Computed values

Formula  Space group  Method  Mean Sr Bader volume [Å3]  Mean Ge Bader volume [Å3]
Sr3Ge5  Fdd2  DFT (r2SCAN)  20.4  31.0